Simulation summary

Within HSE06, Os on Ga's site in wurtzite GaN [P63mc] (charge +3, spin 1, about C3v symmetry, nucleus: Ga with 4 N at 1.91 to 2.07 Å, 3.27 Å from the atom with the most spin, mean of 6 alike) (remark: the isotropic part lacks core polarization) is found to have a ⁶⁹Ga principal hyperfine coupling constant (smallest in magnitude) of 11.3 MHz, a ⁶⁹Ga A-tensor eigenvalue of intermediate magnitude of 11.5 MHz and a principal value of A(⁶⁹Ga) with the greatest magnitude of 22.4 MHz.